Simulation summary

C₄H₅BrN₂O (P-1, #2) by r2SCAN+D3(BJ) => lowest ω_opt(Γ) (< 0 if imaginary) 33.37 cm^-1
CdAt2 (R-3m) by rVV10 => lowest ω_opt(Γ) (< 0 if imaginary) 15.06 cm^-1